DFT results

PBE0-D3(BJ)//ωB97X-D3(BJ) gives gaseous TaFCl2 (name: dichlorofluorotantalum) (remark: a ground state's spin is unsure) a S–T gap E_triplet − E_singlet (without ZPVE) of -0.01 eV.

rev-vdW-DF2//r²SCAN+rVV10 gives the reaction Hf(NEtMe)4 → Hf(NEtMe)3* + NEtMe* (dissociative adsorption) on bare α-Al2O3(0001) (1.37 nm² cell) (remark: r2SCAN+rVV10 missed its lab check on barriers; the saddle may be that of another motion) a surface reaction barrier from the adsorbed reactant, E_act of 0.52 eV, an ETS relative to separated reactants of -5.07 eV and a reverse reaction barrier of 0.13 eV.

ωB97M-V//ωB97X-D3(BJ) gives gaseous BMe2(OSiH3) (name: dimethyl(siloxy)borane) (remark: not checked against measurements) an ionisation energy (vertical) of 10.35 eV and an IE_ad of 9.46 eV.

PBEsol on rescaled r²SCAN geometries predicts that a F interstitial defect (F_i) in Ir in Fm-3m, cubic (most favorable position, F 4-fold coordinated by Ir, with respect to F in gaseous F2) (remark: not checked against measurements) has a solution energy E_sol excluding zero-point energy of 4.61 eV and an E_sol incl. r2SCAN ZPE of 4.67 eV.